Computed values

We ran SOGGA on Co1 Ge4 Pt7 (Pm, no. 6) (remark: doubtful: it includes the strain energy of another functional's geometry) and found that its mixing enthalpy with respect to Pnma Co2Ge and Pnma Pt2Ge is 41.69 meV atom⁻¹.